{"formula": "the gas-phase oxidative addition Ru(C6H6) + HCl → RuH(C6H6)Cl", "xc": "ωB97X-D3(BJ)", "d(Cl–H) of the broken bond in the product [Å]": 2.72, "Cl–H Mayer bond order in the product (broken bond)": 0.00, "length of the newly formed Ru–Cl bond in the product [Å]": 2.27, "Ru–Cl Mayer bond order in the product (new bond)": 0.90, "length of the newly formed Ru–H bond in the product [Å]": 1.59, "Ru–H Mayer bond order in the product (new bond)": 0.92}
{"formula": "gaseous TiOBr2", "case": "name: dibromooxotitanium", "xc": "CCSD(T)//ωB97X-D3(BJ)", "remark": "not checked against measurements", "ionisation energy (vertical) [eV]": 10.97, "AIE [eV]": 10.38, "vertical electron affinity (VEA) [eV]": 2.22, "EA_adiab [eV]": 2.53, "vertical detachment energy (VDE) of the anion [eV]": 2.71}
{"formula": "CH3CH2CHC* -> CH3CHCHC* + H* on γ-TiAl(110) with Al termination", "xc": "harmonic transition-state theory on rev-vdW-DF2", "remark": "this method missed its lab check on barriers", "log10 of the forward rate constant in s⁻¹ at 200 °C": 3.6, "log10 of the forward rate constant in s⁻¹ at 300 °C": 5.2, "log10 of the forward rate constant in s⁻¹ at 400 °C": 6.4, "log10(k_rev/s⁻¹) at 300 °C, per site at unit coverages": 3.0}
{"formula": "reaction Al(Me-amd)* → Al* + Me-amd* on Al-terminated θ-CuAl2(001)", "case": "Me-amd: N,N'-dimethylacetamidinate", "xc": "rev-vdW-DF2", "remark": "this method puts whole depositions too far uphill", "reaction energy with each species adsorbed separately [eV]": -0.28}
{"formula": "OSG (SiCOH) with two methyl groups per three Si atoms (modeled as Si27C18O45H54)", "case": "one NO molecule, solute at rest in its lowest-energy site in one amorphous cell, centred 2.6 Å from the nearest atom of the solute-free host, minimum solute–host separation r(O–H) = 2.54 Å", "xc": "r²SCAN+rVV10", "remark": "the glass is a bond-switching model; the search can miss sites where the gas takes an electron or reacts", "QTAIM charge of the molecule [e]": -0.03, "integrated spin density on the molecule divided by the free-molecule value": 0.97, "bond length of the molecule [Å]": 1.166, "maximum host-atom displacement [Å]": 0.42, "strain energy E_strain of the host glass [eV]": 0.02}
{"formula": "attack by HF2⁻(aq) on the SiON model cluster Si(OSiH3)2(NH2)-NHSiH3 with rupture of the Si–N bond", "case": "microsolvated by 3 extra waters, 1 mol/L etchant, associative route", "xc": "PBE0-D3(BJ)/SMD//B3LYP-D4", "remark": "this method missed its lab check", "ΔG of the reactant complex vs. separated reactants (25 °C) [kJ/mol]": 30.6, "G(TS1) − G(separated reactants) for Si–F formation at 25 °C [kJ/mol]": 44.3, "ΔG for forming the first intermediate, an adduct, from the separate reactants at 25 °C [kJ/mol]": -14.8, "Gibbs energy of the Si–F bond-forming transition state (TS2) at 25 °C measured from the reactants at infinite separation [kJ/mol]": 25.0, "relative Gibbs energy of the adduct INT2 (25 °C, separated reactants as zero) [kJ/mol]": -11.2, "G_rel of the 3rd TS (H transfer, T = 25 °C, zero at separated reactants) [kJ/mol]": 10.2}
{"formula": "the gas-phase dissociation Rh(EtCp)(C2H4)⁻ → Rh(C2H4) + EtCp⁻", "xc": "ωB97M-V//ωB97X-D3(BJ)", "remark": "not checked against measurements", "fragmentation energy at 0 K [eV]": 2.50}
{"formula": "amorphous InGaZnO4 of low density (4.75 g/cm³)", "case": "O atom (bonded to 1 In and 2 Ga at 1.89 to 2.15 Å), defect-free, quenched sample 2", "xc": "LAK on r²SCAN geometries", "remark": "such values missed their lab check; a learned potential made the glass", "¹⁷O quadrupole coupling C_Q (eQV_zz/h) [MHz]": 3.83}